Computed values

* NbAl3 (Pm-3m): DFT (r2SCAN) formation energy -0.3 eV/atom; vs experiment: NbAl3 (I4/mmm): formation enthalpy = -28.4 kcal/mol (298 K)